Compound & Space group & System & Functional & Result \\
\hline
lanthanum nickel sulfide (La$_{2}$Ni$_{2}$S) & R$\bar{3}$m, No. 166 & (01$\bar{1}$5)-oriented surface & r2SCAN & work function 2.82 eV \\
Cu$_{3}$Au$_{2}$ intermetallic & I4/mmm, No. 139 & - & optB86b-vdW & atomic volume 14.1 Å³/atom \\
lead gallium fluoride (PbGaF$_{5}$) & P2$_{1}$2$_{1}$2$_{1}$, No. 19 & - & r2SCAN & atomic volume 13.2 Å³/atom \\
iron platinum nitride (Fe$_{3}$PtN) & Pm$\bar{3}$m, No. 221 & - & r2SCAN & theoretical electronic band gap 0.00 eV \\
HfZn intermetallic & Pm$\bar{3}$m, No. 221 & - & derived from r2SCAN, and from the RPA on the lowest face (on RPBE's orbitals, with r2SCAN's relaxation) & product of shear modulus and interatomic spacing divided by the surface energy in the random phase approximation 6.9 \\
iron manganese germanide (Fe$_{2}$MnGe) & Cmcm, No. 63 & - & r2SCAN & mass density 7.82 g/cc; ΔE vs. competing phases 59 meV atom⁻¹; cohesion energy 4.17 eV/atom; DOS at the Fermi level 0.70 per eV per atom \\
dhcp La & P6$_{3}$/mmc, No. 194 & - & r2SCAN & net magnetization 0.00 μ_B/atom \\
Ca7CdZn16Sb16 & C2/m & (20-1) surface & r2SCAN & surface energy σ 0.47 J m⁻² \\